Simulation summary

crystal & space group & theory & magnetic moment per atom [μB/atom] \\
\hline
FeLaO$_6$SnSr & Pc & r2SCAN+U & 0.00 \\
SZn$_2$Zr$_4$ & C2/m & r²SCAN & 0.00 \\
Y2Ga3Si & Pmm2 & r²SCAN & 0.00 \\
InSbSe & Pbam & r2SCANh & 0.00 \\